[r²SCAN+rVV10] pristine RuAl(110), surface Al atom (bonded to 6 Ru and 3 Al, and to Mo of the adsorbate; 0.2 Å below the adsorbate-free surface's top heavy atom) beside intact adsorbed MoOCl4, θ = 1.00 nm⁻² (remark: at best metastable, as a reacted form is lower): smallest bond length d(Al–Ru) = 2.44 Å, longest Al–Ru bond length = 2.63 Å, minimum Al–Al bond length = 2.85 Å, length of the longest aluminum–aluminum bond = 2.90 Å, surface–adsorbate Al–Mo bond length = 2.63 Å
[PBE0-D3(BJ)/SMD//B3LYP-D4] the aqueous cleavage of the Si-C bond of SiF3-CH3 (a cluster model of a low-k organosilicate) by water, 1 further explicit water, in pure water, associative path (remark: this method missed its lab check; the change with temperature is unreliable; a lower path may exist): per-bond log10 TST rate (rate in s⁻¹) in water alone at T = 80 °C = -15.0, per-bond log10 TST rate (rate in s⁻¹) in water alone at T = 160 °C = -11.3
[HSE06 ΔSCF on r²SCAN+rVV10 geometries] a-Al₂O₃ (7.2 F/nm²), surface Al atom (bonded to 2 F and 3 O; 1.5 Å below the surface's top heavy atom) (remark: its lab check passed, but had no case like this; one small patch, and a learned potential made the glass; the surface is metastable, as it has a lower form): binding energy offset of the aluminum 2p3/2 photoemission peak from the substrate's own peak = -0.10 eV
[DFT (PBEsol)] antipolar orthorhombic (Pbca) Hf0.5Zr0.5O2 with Lu on 18.8% of the cation sites and compensating vacancies on 4.69% of the O sites, stress-free, one quasi-random Hf13Zr13Lu6O61 cell (remark: not checked against measurements; the polar phase is strongly distorted; a more distorted form of the stress-free antipolar phase is lower): energy above the polar orthorhombic phase (Pca2_1) = -12.4 meV per formula unit
[ωB97X-D3(BJ)] gaseous SiH(vinyl), name: hydrido(vinyl)silicon: Hirshfeld charge on Si = 0.20 e, Hirshfeld charge on the terminal H atom bonded to the central Si = -0.10 e, Hirshfeld group charge q(CH=CH₂) = -0.09 e
[HISS] N_O in amorphous In-Ga-Zn-O (In:Ga:Zn = 1:3:2), where the host O had bonds of 1.84 Å to Ga, 1.88 Å to Zn and 2.22 Å to In (remark: a learned potential made the glass; not checked against measurements, and a related check on crystals missed; one site in one model): charge-state transition level (+/-) under the CBM = 2.00 eV, charge-state transition level (+/-) referenced to the VBM = 1.87 eV
[DFT-LDA] polar o-phase of ZrO₂ (Pca2_1) with Si substituting 6.25% of the cations and 1.56% of the O sites left vacant without charge compensation, zero stress, one Zr₃₀Si₂O₆₃ SQS supercell, best unconstrained minimum-energy path found for switching 32 f.u. (remark: not checked against measurements; the saddle is unconfirmed; a path that begins at a vacancy wasn't tried): energy barrier for polarization reversal = 93.9 meV per formula unit
[PBE0-D3(BJ)//ωB97X-D3(BJ)] gaseous IrCl2I (remark: the singlet is spin-contaminated, so the true gap may be twice this; strong spin-orbit coupling is left out): E(singlet) − E(triplet) = 24.1 kJ mol⁻¹
[B2GP-PLYP-D3(BJ)//ωB97X-D3(BJ)] the gas-phase dissociative electron attachment e⁻ + WMe3 → WMe2 + CH3⁻ (remark: not checked against measurements): thermochemical onset at 0 K = 3.05 eV
[binary-encounter-Bethe (BEB) theory on Hartree-Fock orbitals with an ωB97M-V threshold] gaseous P(CF3), name: (trifluoromethyl)phosphorus (remark: not checked against measurements): total electron-impact ionization cross section at 12 eV = 0.249 Å², total electron-impact ionization cross section at 15 eV = 0.824 Å², total electron-impact ionization cross section at 20 eV = 1.80 Å², total electron-impact ionization cross section at 30 eV = 3.93 Å², total electron-impact ionization cross section at 50 eV = 6.15 Å², total electron-impact ionization cross section at 70 eV = 6.96 Å²
[r2SCAN meta-GGA] P21/c monoclinic phase of HfO₂ with Ba dopants at 3.12% of cation sites and charge-neutralizing O vacancies at 1.56% of sites, Hf₃₁BaO₆₃ SQS supercell, one configuration, matched to the polar phase's (001) plane at 0% biaxial strain, own lowest-energy orientation (remark: not checked against measurements): average clamped static dielectric constant = 18.1, static permittivity normal to the film at fixed strain, with its long axis along the film's normal and its twofold axis in the film's plane = 15.6, ε_∞ (mean) = 4.56, ε_min^S (static, smallest principal value) = 15.1, intermediate principal static dielectric constant (strain-clamped) = 19.4, highest principal component of the static clamped-strain permittivity = 19.8
[r²SCAN+rVV10] Cu₂O(100) slab with 5.6 bridge-bonded OH per nm² (native Cu oxide model), reaction O-H* + HfCp2Cl2 → O-Hf(C5H5)2Cl* + HCl (HfCp2Cl2 = dichlorobis(cyclopentadienyl)hafnium), surface cell area 1.43 nm² (remark: not checked against measurements): ΔE_r for forming the adsorbed products from the non-interacting reactants = -0.75 eV, ΔE_rxn (separated reactants → separated products) = -0.37 eV, ΔE, separated reactants → separated products, annealed surface = -0.55 eV, byproduct desorption energy, E_des = 0.38 eV
[r²SCAN ΔSCF on r²SCAN+rVV10 geometries] β-Si3N4(0001) with 6.0 NH2 and 6.0 NH per nm², surface N atom (bonded to 2 H and 2 Si; donating 2 H bonds to N; 1.4 Å below the adsorbate-free surface's top heavy atom) beside the adsorbed product of the step N-MoCl4* + N2H4 → N-MoCl3(NHNH2)* + HCl (earlier: MoCl5 binds at N-H and loses Cl as HCl), coverage 0.67 per nm² (remark: its lab check passed, but had no case like this; the product may have lower forms): N 1s BE (vs. E_vac of the adsorbate-free surface, one-point calibration to experiment) = 402.83 eV, binding energy offset of the nitrogen 1s photoemission peak from the substrate's own peak = 2.41 eV, N 1s initial-state shift vs. the substrate line = 1.97 eV, final-state contribution to the N 1s core-level shift relative to the substrate peak = 0.44 eV
[r²SCAN ΔSCF on r²SCAN+rVV10 geometries] pristine GaSb(110) (remark: the substrate's Ga line converged slowly; its calibration, in a metal, may not carry over): vacuum-referenced Ga 2p3/2 XPS binding energy of the interior component at a depth of roughly 5 Å (calibrated to a single measured peak) = 1121.49 eV
[r2SCAN meta-GGA] interstitial O in amorphous Ga-Zn oxide (Ga:Zn = 2:1), at a site where it rests at charge 0 as a peroxide ion, with O bonded to Zn at 1.94 Å, Ga at 2.20 Å, and O bonded to Ga at 1.90 Å, Zn at 2.00 Å (remark: a learned potential made the glass; not checked against measurements, and a related check on crystals missed; the RPA puts such levels lower in energy; one site in one model): charge-state transition level (0/2-) under the CBM = 1.06 eV
[rev-vdW-DF2] WS₂ (2H, freestanding monolayer, 2% biaxial compression) with Cl in place of one S atom: ground-state charge for electron chemical potential at midgap = 1 e
[HSE06-D3(BJ)//r²SCAN+rVV10 with a CCSD(T) cluster correction] Ge(111) with a single hydrogen atom chemisorbed on each first-layer germanium atom, etch step (*Ge)3GeH + H2O(g) + NH3(g) → (*Ge)3Ge(OH) + H2(g) + NH3(g) (H2O replacing H, with NH3 as the proton's relay), cell area 1.25 nm² (remark: not checked against measurements): co-adsorption energy of the two reactant molecules (negative if bound) = -0.49 eV, ΔE (separated reactants → separated products) = 0.06 eV, adsorbed product complex energy with respect to the isolated reactants = -0.22 eV, E(both gaseous products desorbed) − E(both adsorbed) = 0.28 eV
[transition-state theory on HSE06-D3(BJ)//r²SCAN+rVV10] Si(111) terminated with one H per outermost Si atom, etch step (*Si)3SiCl + Cl2(g) → (*Si)2SiCl2 + *SiCl (Cl2 breaking the Si-Si back bond), 1.15 nm² supercell (remark: r2SCAN+rVV10 missed its lab check on barriers; a lower path may exist): common logarithm of the reaction frequency per free site in s⁻¹ at 25 °C, gas supplied at 1 Torr = -14.0, common logarithm of the reaction frequency per free site in s⁻¹ at 250 °C, gas supplied at 1 Torr = -6.9, common logarithm of the reaction frequency per free site in s⁻¹ at 600 °C, gas supplied at 1 Torr = -3.0, log10 of the rate coefficient in s⁻¹ for crossing the activation barrier from the adsorbed state, 25 °C = -7.8, log10 of the rate coefficient in s⁻¹ for crossing the activation barrier from the adsorbed state, 250 °C = 0.7, log10 of the rate coefficient in s⁻¹ for crossing the activation barrier from the adsorbed state, 600 °C = 5.2
[optB88-vdW//rev-vdW-DF2] reaction Hf(N(CH3)2)* → Hf(CH3NCH2)* + H* on Hf/N-terminated HfN(100) (remark: the same calculation in rev-vdW-DF2 missed its lab check; the program warned about an electronic state; the barrier may be too low, as DFT didn't follow the whole path): energy barrier for the surface reaction from the adsorbed initial state = 0.58 eV
[rev-vdW-DF2] Ti(N(CH3)2)Cp adsorbed on Si/Ti-terminated C54-TiSi2(131) (axes a < b < c): net Bader charge of the adsorbate = 0.21 e, Δφ on adsorption at 1.11 nm² per adsorbate = -0.66 eV, highest harmonic wavenumber of the adsorbate = 3150 cm⁻¹
[HSE06 on r²SCAN geometries] magnesium-doped InAs (F-43m) with a dopant concentration of 5.6×10²⁰ atoms/cm³ (3.12% of the indium replaced), ordered neutral dopants, r2SCAN+rVV10 lattice parameters of the pristine host, spin-orbit coupling neglected (remark: not checked against measurements): number of free holes per dopant atom = 1, calculated band gap of the pristine host = 0.381 eV
[PBEsol ΔSCF on HSE06 geometries] a-HfO₂/a-InGaZn₄O₇ stack, O atom (bonded to 3 Hf at 1.95 to 2.24 Å; 5.6 Å into the amorphous HfO2 from the interface) in a stack (remark: atoms' shifts narrowly missed their lab check; one small model of the interface; includes this model's interface dipole): O 1s core-level shift with respect to the mean binding energy in the a-InGaZn₄O₇ interior = -0.16 eV, initial-state contribution to the O 1s core-level shift relative to the mean line inside the amorphous InGaZn₄O₇ = -0.57 eV, screening contribution to the O 1s binding energy shift relative to the average in the amorphous InGaZn₄O₇ interior = 0.41 eV
[TASK] interstitial O near the interface of SiO2 on Si3N4, 2.4 Å into the amorphous Si3N4 from interface 1, bonded to 2 Si at charge 0, bonded to 2 Si at charge -2 (remark: one site in one model; the same calculation in HSE06 missed its lab check): trap energy E_T − E_V for the 0/-2 transition, with respect to the a-Si₃N₄ valence band = 1.15 eV
[r2SCAN meta-GGA] Si dangling bond back-bonded to three O atoms near the interface of SiO₂ on Si₀.₅Ge₀.₅(001) strained to Si, 3.6 Å into the amorphous SiO2 from interface 2, total charge 0, reaction: Si• + HCl → Si-Cl + H (remark: one path at one site in one model; an end point may not be fully relaxed; not checked against measurements): activation barrier in the forward direction = 0.36 eV, E_a,rev = 0.73 eV, ΔE_rxn = -0.37 eV
[ωB97M-V/SMD//B3LYP-D4 with 12 explicit outer waters] aqueous [SbF₂(OH)₄]⁻ ion, octahedral, S = 0: summed IAO partial charge of the outer waters = -0.13 e
[HSE06 on r²SCAN geometries] a-InGaZnO₄ (cooling rate 3 K/ps), O atom (bonded to 1 In, 2 Ga and 1 Zn; 2.75 Å from the defect) at interstitial H (charge +1; as a hydroxyl; nearest metals Ga at 2.5 Å, Ga at 2.6 Å, In at 2.6 Å, In at 2.7 Å and In at 2.7 Å) (remark: such values missed their lab check; a learned potential made the glass): NQCC C_Q for ¹⁷O = 2.62 MHz
[HSE06 hybrid DFT] baddeleyite-type HfO₂, Hfᵢ, charge +1, spin 1/2, about C1 symmetry, nucleus: Hf with 7 O at 2.04 to 2.25 Å, 5.26 Å from the atom with the most spin (remark: hardly checked against measurements for such a metal; the orbital term is left out, and may be large; the isotropic part lacks core polarization): smallest-magnitude principal value of the ¹⁷⁷Hf hyperfine tensor = 12.7 MHz, intermediate-magnitude principal value of the ¹⁷⁷Hf hyperfine tensor = 12.9 MHz, ¹⁷⁷Hf HFC principal value A_ii (greatest in magnitude) = 14.2 MHz
[RPBE//rev-vdW-DF2] loss of one O atom from adsorbed CH₃C(N)NC(CH₂)CH₂O to the Cu(111) surface, leaving CH₃C(N)NC(CH₂)CH₂* and O*: energy barrier for the surface reaction from the adsorbed initial state = 1.15 eV
[B3LYP-D4/C-PCM with no outer waters] [MoO₃(C₆H₄O₂)]²⁻ dissolved in water, distorted trigonal bipyramidal, singlet, ligand bound by 2 phenolic O; ligand, in any protonation state: catecholate: harmonic wavenumber of the highest-frequency mode = 3190 cm⁻¹
[optB88-vdW on rev-vdW-DF2 geometries] bare Ta(110) substrate, ordered monolayer of the thiol C6H6S (R-SH → RS* + ½ H2, R = phenyl) (remark: not checked against measurements; a small difference, which magnifies errors): energy change per molecule added on taking the packing density from 4.35 to 5.21 per nm² (negative if energy is released) = -2.1 eV
[ωB97M-V//r²SCAN+rVV10] fluorinated bixbyite In2O3(111), with 3.4 F per nm², reaction In* + F* + CH3OH(g) → In(OCH3)* + HF(g) at a top In atom (originally bonded to 3 O and 3 F), 1.78 nm² cell (remark: not checked against measurements): reaction energy of the ligand's uptake = 0.02 eV
[rev-vdW-DF2] Pt_3 cluster on 1L-MoS₂, before reaction with the surface (remark: the same calculation in r2SCAN+rVV10 missed its lab check): energy of the heaped or upright form less the flat-lying form = -0.50 eV